According to transition-state theory on rev-vdW-DF2//r2SCAN+rVV10, (tert-butylimido)tris(dimethylamido)tantalum adsorbed on a full inhibitor layer of aniline (bound by aniline → C6H6N* + ½ H2; 2.7 per nm²) on clean (110) facet of W (1.48 nm² cell) (remark: not checked against measurements; with estimated vibrations) has a Arrhenius activation energy of molecular desorption (250 °C) of 0.73 eV, a log10 of the rate constant of molecular desorption in s⁻¹ (150 °C) of 11.0 and a log10 of the rate constant of molecular desorption in s⁻¹ (250 °C) of 12.7. According to transition-state theory on rev-vdW-DF2//r2SCAN+rVV10, HfCl4 adsorbed on a full inhibitor layer of FC6H4NH2 (bound by FC6H4NH2 + OH* → C6H5NF* + H2O; 3.3 per nm²) on OH-terminated amorphous HfO2 (6.7 OH nm⁻²) (1.19 nm² cell) (remark: not checked against measurements; it binds more strongly between the inhibitors; one patch of a glass that a learned potential made; rates may be too high at low temperature; with estimated vibrations) has a Arrhenius activation energy of molecular desorption (250 °C) of 0.57 eV, a log10 of the rate constant of molecular desorption in s⁻¹ (150 °C) of 11.4 and a log10 of the rate constant of molecular desorption in s⁻¹ (250 °C) of 12.7. According to optB88-vdW//r2SCAN+rVV10, the reaction Ru(cymene)(chd) → Ru(cymene)* + chd* (Ru(cymene)(chd) = (1,3-cyclohexadiene)(p-cymene)ruthenium) at a full inhibitor layer of bis(dimethylamino)dimethylsilane (bound by SiMe2(NMe2)2 → SiC4H12N* + C2H6N*; 1.1 per nm²), less one molecule per cell, on clean TiN(100) (1.78 nm² cell) (remark: not checked against measurements) has a transition-state energy (relative to the separated reactants) of -0.43 eV, an activation barrier (from the adsorbed state) of 1.06 eV and a reaction energy (from the separated reactants to the adsorbed products) of -2.13 eV. At the HSE06-D3(BJ)//r2SCAN+rVV10 level, the reaction Mo(C6H6)(C6H6·H)* + H2 → MoH(C6H6)* + C6H6·H2 on non-crystalline Ta2O5 (OH coverage 4.7 nm⁻²) carrying the adduct of O-H* + Mo(C6H6)2 → O-Mo(C6H6)(C6H6·H)* (1.27 nm² cell) (remark: not checked against measurements; one patch of a glass that a learned potential made; the slab has a lower form) shows a reaction energy (from the separated reactants to the adsorbed products) of -0.58 eV, a reaction energy (from the separated reactants to the separated products) of 1.57 eV, a reaction energy (from the separated reactants to the separated products, with the surface annealed) of 1.21 eV and a desorption energy of the gaseous product of 2.15 eV. At the RPBE//r2SCAN+rVV10 level, the reaction C8H10N* + H2 → PhNMe2 + H* at a full inhibitor layer of N,N-dimethylaniline (bound by PhNMe2 → C8H10N* + ½ H2; 1.9 per nm²) on clean (0001) facet of Ru (1.57 nm² cell) (remark: r2SCAN+rVV10 missed its lab check on layers' densities and losses) shows a reaction energy (from the separated reactants to the adsorbed products) of -0.44 eV, a reaction energy (from the separated reactants to the separated products) of -1.26 eV and a desorption energy of the gaseous product of -0.83 eV. At the transition-state theory on r2SCAN+rVV10 level, MoCl5 adsorbed on a full inhibitor layer of (dimethylamino)trimethylsilane (bound by SiMe3(NMe2) → SiC3H9* + C2H6N*; 1.1 per nm²) on Mo(110)-(2×1)-O (0.5 ML, threefold hollow sites) (1.82 nm² cell, gas at 10 Pa) (remark: not checked against measurements; with estimated vibrations) shows a log10 of the equilibrium fractional coverage by the intact molecule, ignoring reactions (400 °C) of 0.0. At the rev-vdW-DF2//r2SCAN+rVV10 level, an inhibitor layer of phenylphosphonic acid (bound by PhPO3H2 + OH* → PC6H6O3* + H2O) on methylated a-SiO2 slab modeling SiOCH, bearing 2.8 Si-CH3 groups and 1.4 OH groups per nm² (1.45 nm² cell) (remark: r2SCAN+rVV10 missed its lab check on layers' densities and losses; another form might fill its gaps; one patch of a glass that a learned potential made; the slab may have a lower form) shows a saturation coverage (until sites run out or further molecules gain over 0.5 eV less than the first) of 0.7 molecules per nm². According to r2SCAN+rVV10, the reaction Ta(NtBu)(NMe2)3 → C10H26N4Ta* + H* (by C-H scission; Ta(NtBu)(NMe2)3 = (tert-butylimido)tris(dimethylamido)tantalum) at a full inhibitor layer of aniline (bound by aniline → C6H6N* + ½ H2; 5.4 per nm²), less one molecule per cell, on bare Cu(111) (1.48 nm² cell) (remark: not checked against measurements) has a transition-state energy (relative to the separated reactants) of 1.17 eV, an activation barrier (from the adsorbed state) of 1.87 eV and a shift of the transition-state energy by the inhibitor (inhibited less uninhibited surface, each at its best site) of 2.18 eV. At the r2SCAN+rVV10 level, the reaction Hf(NMe2)4 → Hf(NMe2)3* + NMe2* (Hf(NMe2)4 = tetrakis(dimethylamido)hafnium) at a full inhibitor layer of aniline (bound by aniline → C6H6N* + ½ H2; 3.9 per nm²) on pristine cubic TaN(100), distorted (1.54 nm² cell) (remark: not checked against measurements; a structure isn't fully relaxed; from a constrained structure, not a true saddle; its electronic state is in doubt; the ideal slab's distortion is peculiar to this cell) shows a transition-state energy (relative to the separated reactants) of 3.31 eV, an activation barrier (from the adsorbed state) of 4.13 eV and a shift of the transition-state energy by the inhibitor (inhibited less uninhibited surface, each at its best site) of 6.64 eV. At the transition-state theory on HSE06-D3(BJ)//r2SCAN+rVV10 level, the reaction [C4H9S]* + Ru(EtCp)2 → EtCp* + [C4H9S]Ru(EtCp) (Ru(EtCp)2 = bis(ethylcyclopentadienyl)ruthenium) at a full inhibitor layer of butanethiol (bound by BuSH + OH* → C4H9S* + H2O; 5.8 per nm²) on hydroxylated hexagonal La2O3(0001) slab with a surface OH concentration of 10.0 nm⁻² (1.20 nm² cell, gas at 10 Pa) (remark: not checked against measurements; crowded by its periodic images; from a constrained structure, not a true saddle; the slab has a lower form; the surface has many forms, and lower ones may exist; with estimated vibrations) shows a Arrhenius activation energy of the reaction from the adsorbed state (250 °C) of 10.82 eV and a log10 of the rate constant of the reaction from the adsorbed state in s⁻¹ (250 °C) of -91.5. At the transition-state theory on optB88-vdW//r2SCAN+rVV10 level, the reaction O-H* + Hf(MeCp)2Me2 → O-Hf(MeCp)2Me* + CH4 (Hf(MeCp)2Me2 = dimethylbis(methylcyclopentadienyl)hafnium) on amorphous MoO3 with 4.1 OH/nm² (model of the native oxide on Mo) (1.46 nm² cell, gas at 10 Pa) (remark: r2SCAN+rVV10 missed its lab check on sticking probabilities; from a constrained structure, not a true saddle; one patch of a glass that a learned potential made; with estimated vibrations) shows a log10 of the net rate per site in s⁻¹, ignoring competing reactions (150 °C) of 4.1, a log10 of the net rate per site in s⁻¹, ignoring competing reactions (250 °C) of 4.0, a log10 of the net rate per site in s⁻¹, ignoring competing reactions (350 °C) of 3.5 and a log10 of the net rate per site in s⁻¹, ignoring competing reactions (450 °C) of 2.9. At the transition-state theory on HSE06-D3(BJ)//r2SCAN+rVV10 level, the reaction C4H11O3Si* + H2 → Si(nBu)(OH)3 + H* at a full inhibitor layer of butyltrihydroxysilane (bound by Si(nBu)(OH)3 + NH2* → SiC4H11O3* + NH3; 3.4 per nm²) on amorphous Si3N4 with 4.3 NH2 and 4.3 NH per nm² (1.16 nm² cell, gas at 10 Pa) (remark: r2SCAN+rVV10 missed its lab check on layers' densities and losses; its edge-sharing tetrahedra may be unusually reactive; one patch of a glass that a learned potential made; the slab has a lower form) shows a Arrhenius activation energy of the reaction from the adsorbed state (250 °C) of 2.84 eV, a log10 of the rate constant of the reaction from the adsorbed state in s⁻¹ (250 °C) of -16.6, a log10 of the reverse rate constant in s⁻¹ (250 °C) of -1.6, a Arrhenius activation energy of desorption of the gaseous product (250 °C) of 1.13 eV, a log10 of the rate constant of desorption of the gaseous product in s⁻¹ (250 °C) of 9.5 and a log10 of the reaction probability per collision (250 °C) of -30.4. According to RPBE//r2SCAN+rVV10, the reaction Hf(NMe2)4 → C8H23HfN4* + H* (by C-H scission; Hf(NMe2)4 = tetrakis(dimethylamido)hafnium) on NiSi(010) without adsorbates, in the Pnma convention that takes b as the shortest axis (1.13 nm² cell) (remark: r2SCAN+rVV10 missed its lab check on barriers; crowded by its periodic images; the slab has a lower form) has an activation barrier (from the adsorbed state) of 1.59 eV and a transition-state energy (relative to the separated reactants) of 1.47 eV. At the transition-state theory on HSE06-D3(BJ)//r2SCAN+rVV10 level, H2 adsorbed on hydroxylated monoclinic ZrO2(-111), with 4.5 bridging OH per nm², carrying the product of O-H* + MoCp2H2 → O-MoH2(C5H5)* + CpH (1.33 nm² cell) (remark: not checked against measurements) shows a log10 of the rate constant of molecular desorption in s⁻¹ (150 °C) of 12.8, a log10 of the rate constant of molecular desorption in s⁻¹ (250 °C) of 13.0, a log10 of the rate constant of molecular desorption in s⁻¹ (350 °C) of 13.1 and a log10 of the rate constant of molecular desorption in s⁻¹ (450 °C) of 13.1. At the transition-state theory on rev-vdW-DF2//r2SCAN+rVV10 level, tricarbonyl(trimethylenemethane)ruthenium adsorbed on a full inhibitor layer of aniline (bound by aniline → aniline*; 1.3 per nm²) on bare Ir(111) (1.59 nm² cell) (remark: not checked against measurements; with estimated vibrations) shows a Arrhenius activation energy of molecular desorption (250 °C) of 0.71 eV, a log10 of the rate constant of molecular desorption in s⁻¹ (150 °C) of 10.3, a log10 of the rate constant of molecular desorption in s⁻¹ (250 °C) of 12.0 and a log10 of the rate constant of molecular desorption in s⁻¹ (350 °C) of 13.1. According to transition-state theory on HSE06-D3(BJ)//r2SCAN+rVV10, the reaction MoOCl3* + H2 → MoHCl3(OH)* on amorphous TiO2 with an OH density of 4.1 per nm², holding the product of O-H* + MoOCl4 → O-MoOCl3* + HCl (1.46 nm² cell, gas at 10 Pa) (remark: not checked against measurements; one patch of a glass that a learned potential made; with estimated vibrations) has a log10 of the rate constant of the reaction from the adsorbed state in s⁻¹ (250 °C) of -6.0. According to rev-vdW-DF2//r2SCAN+rVV10, the reaction RuH(PhEt)* + H2 → RuH2(PhEt·H)* on Si(100)-(2×1), with one H on each dimer atom, carrying the product of Ru(PhEt)(Et-chd) → Ru(PhEt)* + Et-chd (1.18 nm² cell) (remark: not checked against measurements; a lower path may exist; the precursor's own reaction is doubtful) has an activation barrier (from the adsorbed state) of 1.32 eV and a transition-state energy (relative to the separated reactants) of 1.23 eV. According to HSE06-D3(BJ)//r2SCAN+rVV10, the reaction O-H* + MoCl5 → O-MoCl4* + HCl at a full inhibitor layer of phenylphosphonic acid (bound by PhPO3H2 + OH* → PC6H6O3* + H2O; 3.6 per nm²), less one molecule per cell, on OH-terminated amorphous Al2O3 (7.2 OH nm⁻²) (1.11 nm² cell) (remark: not checked against measurements; one patch of a glass that a learned potential made; the slab has a lower form) has a transition-state energy (relative to the separated reactants) of 0.10 eV, an activation barrier (from the adsorbed state) of 1.35 eV, a shift of the transition-state energy by the inhibitor (inhibited less uninhibited surface, each at its best site) of 1.54 eV, a reaction energy (from the separated reactants to the adsorbed products) of -0.21 eV and a reaction energy (from the separated reactants to the separated products) of -0.80 eV. According to transition-state theory on optB88-vdW//r2SCAN+rVV10, the reaction MoO2Cl2 → MoOCl2* + O* on clean (111) facet of Rh (0.99 nm² cell, gas at 10 Pa) (remark: r2SCAN+rVV10 missed its lab check on sticking probabilities; its electronic state is in doubt; r2SCAN+rVV10's magnetism here may be an artefact; the product can fall back, so it assumes a further step that takes 1 s; with estimated vibrations) has a log10 of the net rate per site in s⁻¹, ignoring competing reactions (150 °C) of -4.3, a log10 of the net rate per site in s⁻¹, ignoring competing reactions (250 °C) of -3.5, a log10 of the net rate per site in s⁻¹, ignoring competing reactions (350 °C) of -3.0 and a log10 of the net rate per site in s⁻¹, ignoring competing reactions (450 °C) of -3.8. At the transition-state theory on optB88-vdW//r2SCAN+rVV10 level, the reaction Ru(tmm)(CO)3 → Ru(tmm)(CO)2* + CO (Ru(tmm)(CO)3 = tricarbonyl(trimethylenemethane)ruthenium) at a full inhibitor layer of (dimethylamino)trimethylsilane (bound by SiMe3(NMe2) + H* → SiC3H9* + C2H7N; 2.3 per nm²), less one molecule per cell, on rutile SnO2(110), hydroxylated (terminal OH: 4.7 nm⁻², bridging OH: 4.7 nm⁻²) (1.29 nm² cell, gas at 10 Pa) (remark: not checked against measurements; sensitive to the slab's thickness; with estimated vibrations) shows a Arrhenius activation energy of desorption of the gaseous product (250 °C) of 0.10 eV and a log10 of the rate constant of desorption of the gaseous product in s⁻¹ (250 °C) of 12.2. According to r2SCAN+rVV10, the reaction [C4H9O3P]H* + MoO2Cl2 → [C4H9O3P]MoO2Cl* + HCl at a full inhibitor layer of butylphosphonic acid (bound by BuPO3H2 → PC4H10O3* + ½ H2; 4.8 per nm²) on clean (111) facet of Pt (1.67 nm² cell) has a Bader charge of the reacting H atom at the transition state of 0.40 e, a Bader charge of the reacting Mo atom at the transition state of 2.60 e and a Bader charge of the reacting Cl atom at the transition state of -0.37 e. At the r2SCAN+rVV10 level, H2O adsorbed on a full inhibitor layer of butanal (bound by butanal → C4H7O* + H*; 3.8 per nm²) on clean C54-TiSi2(001) surface (1.57 nm² cell) (remark: this method missed its lab check on layers' densities and losses; the slab has a lower form) shows a molecular adsorption energy (negative if bound) of -0.51 eV. At the r2SCAN+rVV10 level, HfCl4 adsorbed on a full inhibitor layer of butanethiol (bound by BuSH → C4H9S* + H*; 3.6 per nm²) on clean CoSi2(111) terminated by a Si-Co-Si trilayer (1.10 nm² cell) shows a shortest distance from the molecule's Hf to an inhibitor's H of 3.26 Å, a height of the precursor's Hf above the undisturbed layer's top heavy atom of 1.1 Å and a net Bader charge of the adsorbed molecule of 0.01 e. At the optB88-vdW//r2SCAN+rVV10 level, H2 adsorbed on AlN(0001) (3 NH2 + 1 NH3 on every four surface Al atoms) with the surface product of N-H* + MoOCl4 → N-MoOCl3* + HCl (1.00 nm² cell) (remark: not checked against measurements; the polar slab has an unscreened field; the precursor's own reaction is doubtful) shows a molecular adsorption energy (negative if bound) of -0.14 eV.